Ti2N in P42/mnm, Co migration by the vacancy mechanism, on Ti's site, paired with a vacancy of Ti by HSE06 on r2SCAN geometries (remark: a hybrid on so coarse a k-mesh is unreliable in a metal) -> magnetic moment of Co (in the lowest state) 1.76 μB
Ru in P6<sub>3</sub>/mmc, #194, substitutional Co solute on the Ru site at a coherent (10-12) twin boundary by r²SCAN -> magnetic moment of Co (on the tighter site in the fault plane) 1.59 μB, magnetic moment of Co (far from the fault) 1.59 μB
V<sub>2</sub>N in P-31m, #162, vacancy-mediated Co diffusion, on the V sublattice, in a pair with one V vacancy by optB86b-vdW on r2SCAN geometries -> magnetic moment of Co (at the transition state) 0.01 μB
Ta<sub>2</sub>C in P-3m1, #164, vacancy-mediated Co diffusion, substitutional on the Ta site, paired with V_Ta by r²SCAN -> magnetic moment of Co (in the lowest state) 1.33 μB, relaxation volume (in the lowest state) -6.4 Å³, shortest Co-C distance (in the lowest state) 2.04 Å
W in Pm-3n, #223, vacancy-mediated Co diffusion, substitutional on the W site, paired with V_W by PBEsol on r2SCAN geometries -> magnetic moment of Co (at the transition state) 0.0 μB
Ti<sub>2</sub>AlC in P6<sub>3</sub>/mmc, #194, Co<sub>Ti</sub> by optB86b-vdW on r2SCAN geometries -> magnetic moment of Co 0.0 μB
W<sub>2</sub>C in P-31m, #162, Co<sub>W</sub> by optB86b-vdW on r2SCAN geometries -> magnetic moment of Co 0.0 μB
Ta<sub>2</sub>N in P-31m, #162, vacancy-mediated Co diffusion, substitutional on the Ta site, paired with V_Ta by optB86b-vdW on r2SCAN geometries -> magnetic moment of Co (at the transition state) 0.0 μB
TiAl<sub>3</sub> in I4/mmm, #139, vacancy-mediated Co diffusion, substitutional on the Al site, paired with V_Al by optB86b-vdW on r2SCAN geometries -> magnetic moment of Co (in the lowest state) 0.63 μB
Ti<sub>2</sub>AlN in P6<sub>3</sub>/mmc, #194, vacancy-mediated Co diffusion, substitutional on the Al site, paired with V_Al by RPBE on r2SCAN geometries -> magnetic moment of Co (at the transition state) 0.98 μB
WC in P-6m2, Co on W's site by RPBE on r2SCAN geometries -> magnetic moment of Co 0.0 μB
Mo in Im-3m, #229, cobalt as a solute on the (110) face, one terrace-adsorbed Co atom per 8.1 Å of ledge, on an unreconstructed vicinal (5 4 -1) face with ledges along [1-11] and terraces 11.5 Å across by GGA-PBEsol -> magnetic moment of Co 0.2 μB
V<sub>2</sub>AlC in P6<sub>3</sub>/mmc, #194, Co<sub>C</sub> by r²SCAN -> magnetic moment of Co 0.0 μB, relaxation volume 11.9 Å³, shortest Co-V distance 2.06 Å
Ta in Im-3m, #229, Co<sub>Ta</sub> by PBEsol on r2SCAN geometries -> magnetic moment of Co 0.0 μB
Nb in Im-3m, Co migration by the vacancy mechanism, on Nb's site, paired with a vacancy of Nb by PBEsol on r2SCAN geometries -> magnetic moment of Co (in the lowest state) 0.0 μB
Pt in Fm-3m, Co on Pt's site at the top of the slip by 1/6[11-2] on (111) by r²SCAN (remark: this method probably overstates the magnetism) -> magnetic moment of Co (on the site nearest the fault plane) 2.34 μB, magnetic moment of Co (far from the fault) 2.31 μB
RuAl in Pm-3m, Co on Al's site by optB86b-vdW on r2SCAN geometries -> magnetic moment of Co 1.27 μB
Ti in P6<sub>3</sub>/mmc, #194, vacancy-mediated Co diffusion, substitutional on the Ti site, paired with V_Ti by optB86b-vdW on r2SCAN geometries -> magnetic moment of Co (at the transition state) 0.5 μB
NiAl in Pm-3m, Co on Ni's site at the antiphase boundary on (110), with a shift of 1/2[1-11], after sliding sideways from the ideal structure by r²SCAN -> magnetic moment of Co (on the site nearest the fault plane) 1.06 μB, magnetic moment of Co (far from the fault) 1.16 μB